DFT results

Compound; Space group; Functional; Energy separation to the next valence band of the same spin [eV]
Ba2CoRuO6; C2/m; r²SCAN+U; 0.10
monoclinic Zn2Ag2Cl7; C2/m; r²SCAN+rVV10; 0.00
triclinic Ru2LaNaO8; P1; r2SCAN meta-GGA; 0.01
BiCrUO6; P-31c; r²SCAN+U; 0.00
monoclinic V2HfF8; C2/m; r²SCAN+U; 0.01
Na2Mn(SO4)2·2H2O; P21/c; r²SCAN+U; 0.00
cubic PdLaF6; Fm-3m; r2SCAN meta-GGA; 1.29
Mn4P6ON12; I-43m; r2SCAN meta-GGA; 0.06